Computed values

Te-site Sb in NaCl-type SrTe was studied in r²SCAN+rVV10 with HSE06 band edges, where its free-to-bound emission linewidth at room temperature (electron capture in charge state 0) equals 0.32 eV.
The (0001) surface of ZrOs2 (P63/mmc) (ending in half a plane of Zr over 3 Os) was studied in DFT-r2SCAN, where its electron work function equals 3.66 eV.
Within r²SCAN with HSE06 band edges, Zn-site Cr in Ag1 Ga1 S3 Zn1 (Cm) (growth conditions giving the lowest defect formation energy) is found to have a formation energy E_f of the defect with charge +2 for a Fermi level at the top of the valence band of 1.04 eV, a formation energy E_f of the defect with charge +1 for a Fermi level at the top of the valence band of 0.72 eV, a formation energy E_f of the defect with charge 0 for a Fermi level at the top of the valence band of 1.28 eV and a formation energy E_f of the defect with charge -1 for a Fermi level at the top of the valence band of 3.03 eV.
Al1 Ga1 Te4 Zn1 (110) (I-4) (terminated by a half-occupied layer of GaTe2 over Te, from the bulk band edges) was studied in DFT-HSE06, where its EA equals 4.13 eV.
A neutral Y monovacancy in Ir2 Y5 (C2/c) (at (0.09, 0.38, 0.92), Wyckoff 8f, μ_Y at the Y-rich limit) was studied in DFT-r2SCAN, where its unrelaxed defect formation energy equals 2.76 eV and its net magnetic moment change Δμ equals 0.0 μB.
Within DFT-HSE06, H in an interstitial position in F1 S1 Tb1 (P4/nmm) (remark: 4f levels left out) is found to have a donor level (+/0) above Ev of 2.15 eV and a donor level (+/0) below Ec of 0.02 eV.
Al1 Co4 Mn3 (101) (I4/mmm) (terminated by a half-occupied layer of Al over Co) was studied in DFT-r2SCAN, where its mean in-plane tensile surface stress equals -0.9 N/m.
Ag2Cu2Cl5 (P21/m) was studied in r²SCAN+rVV10, where its calculated monolayer bandgap Eg equals 0.39 eV and its calculated minimum vertical band gap of the free-standing layer equals 0.43 eV.